1. Ca-Sc-Pt compound CaScPt2 in P4/mmm: DFT-r2SCAN plasma energy 6.3 eV, root mean square Fermi speed 0.81 ×10⁶ m/s, coupling weighted logarithmic mean phonon energy 10 meV, coupling weighted root mean square phonon energy 15 meV, lambda times mean square phonon energy 55 meV², phonon energy below which half of lambda lies 8.5 meV
2. NiCr2O4 (nickel chromium oxide) in I4_1/amd: r2SCAN+U (remark: without LO-TO splitting) top optical phonon 682 cm-1
3. pyrochlore Pt2Y2O7, at 600 kelvin: DFT-r2SCAN cubic forces at classical thermal displacements percent of harmonic 17, four phonon percent of heat carrying phonons scattering 7, tunnelling percent of conductivity 6
4. BaGeB2S6 in P1, at 300 K: DFT-r2SCAN cubic forces at classical thermal displacements percent of harmonic 14, four phonon percent of heat carrying phonons scattering 5, tunnelling percent of conductivity 3
5. AgTiO5As in C2/c, holes in the valence band: r2SCAN+SOC (remark: The holes are so heavy that they may hop rather than move in bands, which the calculation assumes) Seebeck coefficient at 900 K (doping 1e+18 per cm³) 819 μV/K, Seebeck coefficient at 900 K (doping 1e+19 per cm³) 624 μV/K, Seebeck coefficient at 900 K (doping 1e+20 per cm³) 425 μV/K, Seebeck coefficient at 900 K (doping 1e+21 per cm³) 225 μV/K
6. Li5SbO5 in C2/m: DFT-r2SCAN electronic permittivity 3.04, ionic permittivity 7.88, refractive index 1.74, birefringence 0.038, reflectance below the gap 0.074, electronic polarisability 10.3 Å³ per formula unit
7. CuSbTeO6 in P-31c: PBEsol+U strongest infrared line 514 cm-1, strongest infrared line's intensity 2469 km/mol, total infrared intensity 4959 km/mol, highest polar longitudinal frequency 657 cm-1
8. Cs2Au2TiTe4 in C222, at 300 K: r2SCAN+rVV10 median free path (heat carriers) 30 nm, median speed (heat carriers) 1.3 km/s, median lifetime (heat carriers) 18 ps
9. SnRhSbO6 in P4_2nm: DFT-r2SCAN vibrational free energy (50 K) 75 meV/atom, vibrational free energy (100 K) 74 meV/atom, vibrational free energy (200 K) 67 meV/atom, vibrational free energy (298 K) 53 meV/atom, vibrational free energy (600 K) -23 meV/atom, vibrational free energy (1000 K) -178 meV/atom
10. Sr4PbO5 (strontium lead oxide) in I4: DFT-r2SCAN rms displacement at 298 K (Sr, c) 0.088 Å, rms displacement at 298 K (Sr, perpendicular to c) 0.084 Å, rms displacement at 298 K (Pb, c) 0.077 Å, rms displacement at 298 K (Pb, perpendicular to c) 0.125 Å, rms displacement at 298 K (O, c) 0.095 Å, rms displacement at 298 K (O, perpendicular to c) 0.101 Å
11. FeBiSbO6 in P-3: r2SCAN+U (remark: may be too low, without LO-TO splitting) highest phonon frequency 685 cm-1
12. MnNdSbO in P4/nmm, at 600 kelvin: DFT-r2SCAN lattice thermal conductivity (a) 3.6 W/(m K), lattice thermal conductivity (b) 3.6 W/(m K), lattice thermal conductivity (c) 1.5 W/(m K)
13. Ca2LuRuO6 (calcium lutetium ruthenium oxide) in P2_1/c: DFT-HSE06 electronic permittivity 4.95, refractive index 2.22, birefringence 0.038, reflectance below the gap 0.144, electronic polarisability 16.9 Å³ per formula unit
14. Fe3Sr2O3Se2 in Pbam: DFT-r2SCAN rms displacement at 298 K (O, a) 0.093 Å, rms displacement at 298 K (O, b) 0.109 Å, rms displacement at 298 K (O, c) 0.081 Å, rms displacement at 298 K (Se, a) 0.090 Å, rms displacement at 298 K (Se, b) 0.087 Å, rms displacement at 298 K (Se, c) 0.080 Å
15. La2Bi4O9 in C2: DFT-r2SCAN (remark: signs depend on the cell's orientation) second-harmonic coefficient (d22) -12.6 pm/V, second-harmonic coefficient (d23) -2.90 pm/V, second-harmonic coefficient (d16) -2.19 pm/V, second-harmonic coefficient (d14) 1.27 pm/V
16. BaSnSi2O6 in Cmcm, at 600 K: DFT-r2SCAN median speed (heat carriers along the best direction) 2.3 km/s, median lifetime (heat carriers along the best direction) 1.3 ps
17. ordered Cd0.5Zn0.5Se in R3m: r2SCAN and r2SCAN+rVV10 (remark: signs depend on the cell's orientation) Pockels coefficient (r33) -4.24 pm/V, Pockels coefficient (r22) 2.33 pm/V, Pockels coefficient (r51) 1.51 pm/V, Pockels coefficient (r13) 1.23 pm/V
18. ZnS2O7 in P-1, electrons: r2SCAN+SOC Seebeck coefficient at 300 K (doping 1e+18 per cm³) -418 μV/K, Seebeck coefficient at 300 K (doping 1e+19 per cm³) -226 μV/K, Seebeck coefficient at 300 K (doping 1e+20 per cm³) -75 μV/K
19. LiGaGeO4 in R-3: DFT-r2SCAN isochoric specific heat at 298 K 0.579 J/(g K)
20. ordered Zr0.5Ti0.5O2 in P2/c, Zr(3d) photoemission peak, reference: zirconium, in space group 194: DFT-r2SCAN binding energy from the valence band top 179.77 eV, binding energy shift 0.97 eV, initial state part of the shift -0.96 eV, screening part of the shift 1.93 eV
21. Rb3CuO2 (rubidium copper oxide) in P2_1/c, at 300 kelvin: DFT-r2SCAN lattice thermal conductivity 0.75 W/(m K), isotopically pure lattice thermal conductivity 0.75 W/(m K), lattice thermal conductivity in 100 nm grains 0.67 W/(m K), lattice thermal diffusivity 0.46 mm²/s, isochoric heat capacity 1.61 MJ/(m³ K), heat capacity weighted anharmonic linewidth percent of frequency 7.9
22. Ca2Sb2O2Se3 in C2/m: r2SCAN+SOC (remark: The undoped crystal's own electrons and holes change the coefficient by 10 μV/K or more up to 10¹⁸ per cm³ at 600 K and up to 10¹⁹ at 900 K, and the second set's often at heavier doping and lower temperature too. Those values hang on the gap, and on giving electrons and holes the same relaxation time. r2SCAN usually makes a gap too narrow. HSE06 gives these bands a gap of 0.63 eV) undoped conductivity over relaxation time (best conducting, 300 K) 0.0014 ×10¹⁸ per Ω m s, undoped conductivity over relaxation time (best conducting, 600 K) 0.21 ×10¹⁸ per Ω m s, undoped conductivity over relaxation time (best conducting, 900 K) 1.4 ×10¹⁸ per Ω m s, undoped conductivity over relaxation time (second, 300 K) 0.00058 ×10¹⁸ per Ω m s, undoped conductivity over relaxation time (second, 600 K) 0.092 ×10¹⁸ per Ω m s, undoped conductivity over relaxation time (second, 900 K) 0.68 ×10¹⁸ per Ω m s
23. Au2O3 in Fdd2: DFT-r2SCAN (remark: signs depend on the cell's orientation) ions' part of the Pockels coefficient (r33) 0.51 pm/V, ions' part of the Pockels coefficient (r23) 0.41 pm/V, ions' part of the Pockels coefficient (r42) -0.06 pm/V, ions' part of the Pockels coefficient (r51) 0.72 pm/V, ions' part of the Pockels coefficient (r13) 0.30 pm/V
24. NdKP4O12 in P2_1: DFT-r2SCAN elastic constant (C11) 88.0 GPa, elastic constant (C12) 16.7 GPa, elastic constant (C13) 36.0 GPa, elastic constant (C22) 92.7 GPa, elastic constant (C23) 29.0 GPa, elastic constant (C33) 100 GPa